Computed values

α-cristobalite SiO2(101) with 4.9 single silanols per nm², band of the O-H stretch of OH bonded to Si (the lower in wavenumber of 2 such; one mode per cell) at the reacting site after the step O-SiMe3* + Si2Cl6 → O-Si(SiCl3)Cl2* + SiMe3Cl (earlier: SiMe3(NMe2) binds at O-H and loses NMe2 as HNMe2; SiCl3 = trichlorosilyl), 1.6 nm² cell; rev-vdW-DF2 (remark: not checked against measurements; the product may have lower forms); IR band intensity per simulation cell (electric field along the surface normal): 3.4 km/mol
hydrogen-terminated silicon (100)-(2×1) with one hydrogen atom at each end of every dimer, band of the rock of CH3 bonded to C (mixed with the symmetric Mo-N stretch of N bonded to C and Mo; the highest in wavenumber of 5 such; one mode per cell) at the reacting site after the step Si-H* + Mo(NtBu)2(NMe2)2 → Si-Mo(NtBu)2(NMe2)* + HNMe2, simulation cell of 1.2 nm²; DFT (PBEsol) (remark: not checked against measurements; the product may have lower forms; rough, from few k-points); IR intensity per cell summed over both in-plane directions: 4.6 km/mol
(0001)-oriented β-Si3N4 with 6.0 NH2 and 6.0 NH surface species per nm², band of the wag of CH2 bonded to C and Ru (the lower in wavenumber of 2 such; one mode per cell) at the reacting site after the step Ru(dmbd)(CO)3 → Ru(dmbd)(CO)2* + CO (dmbd = 2,3-dimethylbutadiene), simulation cell of 1.5 nm²; r²SCAN+rVV10 (remark: not checked against measurements; the product may have lower forms); IR band intensity per simulation cell (electric field along the surface normal): 2.5 km/mol